Computed values

[TASK on r2SCAN geometries] boron arsenide (space group F4̄3m), antiphase boundary with (112) as its boundary plane, cell with two inequivalent boundaries, repeated every 30 Å (remark: not checked against measurements): calculated decrease in band gap = 0.628 eV, valence band maximum relative to that of the perfect crystal = 0.135 eV, ΔE_c relative to the perfect crystal (positive = higher in energy) = -0.492 eV